Computed values

Calculations on Mg2AlSi2 [#2] with r²SCAN yield a ħω_p (intraband, unscreened) of 4.83 eV, a lowest principal unscreened plasma frequency of 3.76 eV, a lowest-energy plasmon of 15.16 eV, a solar absorptance αs (opaque) of 40 %, a luminous transmittance T_lum for a 10 nm thin film of 15 % and a bandwidth of hyperbolic dispersion of 0.00 eV. With r²SCAN, we obtain for Sc3Zn3C [#227] a ħω_p (intraband, unscreened) of 1.77 eV, a lowest-energy plasmon of 14.05 eV, a Q_LSP (−ε′/ε″) at 633 nm of 0.19, a solar absorptance αs (opaque) of 47 %, a luminous transmittance T_lum for a 10 nm thin film of 31 % and an absorptive part ε2 of the interband dielectric function averaged from 800 to 2500 nm of 33. With r²SCAN, we obtain for YIrGe2 [#71] a ħω_p (intraband, unscreened) of 3.27 eV, a lowest principal unscreened plasma frequency of 2.30 eV, a lowest-energy plasmon of 17.97 eV, a solar absorptance αs (opaque) of 51 %, a luminous transmittance T_lum for a 10 nm thin film of 30 % and a bandwidth of hyperbolic dispersion of 0.00 eV. Calculations on Ca4Ru [#72] with r²SCAN+rVV10 yield a ħω_p (intraband, unscreened) of 3.67 eV, a lowest principal unscreened plasma frequency of 3.45 eV, a lowest-energy plasmon of 8.14 eV, a Q_LSP (−ε′/ε″) at 633 nm of 0.57, a solar absorptance αs (opaque) of 40 % and a luminous transmittance T_lum for a 10 nm thin film of 46 %. Calculations on Pt5Al [C2/m] with r²SCAN yield a ħω_p (intraband, unscreened) of 5.68 eV, a lowest principal unscreened plasma frequency of 4.21 eV, a Q_LSP (−ε′/ε″) at 633 nm of 0.58, a solar absorptance αs (opaque) of 29 %, a luminous transmittance T_lum for a 10 nm thin film of 21 % and a bandwidth of hyperbolic dispersion of 0.00 eV. With r²SCAN, we obtain for L12 LuAl3 [#221] a ħω_p (intraband, unscreened) of 6.21 eV, a lowest-energy plasmon of 15.79 eV, a solar absorptance αs (opaque) of 40 %, a luminous transmittance T_lum for a 10 nm thin film of 12 % and an absorptive part ε2 of the interband dielectric function averaged from 800 to 2500 nm of 11. With r²SCAN, we obtain for Y4RhAl [F-43m] a ħω_p (intraband, unscreened) of 1.26 eV, a lowest-energy plasmon of 12.40 eV, a solar absorptance αs (opaque) of 43 %, a luminous transmittance T_lum for a 10 nm thin film of 23 % and an absorptive part ε2 of the interband dielectric function averaged from 800 to 2500 nm of 42. With r²SCAN, we obtain for Ba4MgAg3 [#25] a ħω_p (intraband, unscreened) of 2.87 eV, a lowest principal unscreened plasma frequency of 1.98 eV, a lowest-energy plasmon of 7.44 eV, a Q_LSP (−ε′/ε″) at 633 nm of 0.86, a solar absorptance αs (opaque) of 38 % and a luminous transmittance T_lum for a 10 nm thin film of 51 %.